{"compound": "orthorhombic Br1 Hg2 Tl1", "space_group": "Cmcm, No. 63", "method": "r²SCAN+rVV10", "ρλ product along the least favorable axis [×10⁻¹⁶ Ω m²]": 271}